Calculated properties

The (010) surface of orthorhombic Nb2O5 (niobium pentoxide) (Pmmn) (d_slab = 19.3 Å) was studied in PBE, where its electron affinity (EA) equals 4.63 eV. When Nb2O5 (phase not stated) is measured, the electron affinity is 4.25 eV (from conduction band minimum versus vacuum). Within LAK, rhombohedral NaNCO (11-20) (R3m) (d_slab = 5.2 Å) is found to have an electron affinity (EA) of 1.33 eV. Within PBE, the (11-20) surface of CdZnTe2 (R3m) (6.8 Å film) is found to have an electron affinity (EA) of 3.71 eV. Within r²SCAN+D3(BJ), a sheet of W2SSe3 (Pmn21) (3 layers) (remark: doubtful) is found to have an electron affinity (EA) of 4.41 eV. cubic HfSr2SiO6 (110) (Fm-3m) (d_slab = 10.9 Å) was studied in HSE06@PBE, where its electron affinity (EA) equals 3.43 eV. Within LDA+U, monoclinic TiGe2O6 (001) (C2) (d_slab = 11.7 Å) is found to have an electron affinity (EA) of 4.62 eV. Within PBE, anatase hafnium oxide (001) (I4_1/amd) (d_slab = 10.5 Å) is found to have an electron affinity (EA) of 2.26 eV. As measured, HfO2 (phase not stated) has an electron affinity of 2.7 eV. rhombohedral perovskite lanthanum gallate (11-20) (d_slab = 8.3 Å) was studied in PBEsol, where its electron affinity (EA) equals 3.50 eV. Within PBEsol, rhombohedral Al2NP (11-20) (R3m) (d_slab = 5.2 Å) is found to have an electron affinity (EA) of 4.44 eV. A (11-20) film of GaInNAs (thickness t ≈ 7 Å (ordered-cell indices), P substitution at the outermost As sites) was studied in HSEsol, where its electron affinity (EA) equals 4.59 eV. The (001) surface of orthorhombic indium beryllium nitride (InBeN) (Cmce) (d_slab = 5.0 Å) was studied in r2SCAN, where its electron affinity (EA) equals 3.29 eV. Within PBE, the (001) surface of monoclinic YNbO4 (yttrium niobate) (P2/c) (d_slab = 10.5 Å) is found to have an electron affinity (EA) of 3.48 eV. The (11-20) surface of rhombohedral rubidium lanthanum sulfide (RbLaS2) (R-3m) (d_slab = 8.5 Å) was studied in optB88-vdW, where its electron affinity (EA) equals 2.04 eV. A sheet of orthorhombic cadmium tin oxide (CdSn3O4) (Amm2) (2-layer) was studied in LDA (remark: doubtful), where its electron affinity (EA) equals 4.89 eV. The (001) surface of tetragonal scandium aluminum nitride (ScAlN2) (I4_1/amd) (d_slab = 6.3 Å) was studied in rev-vdW-DF2, where its electron affinity (EA) equals 2.58 eV. trigonal B2NP (11-20) (P3m1) (d_slab = 7.2 Å) was studied in HSE06@PBE, where its electron affinity (EA) equals 3.40 eV.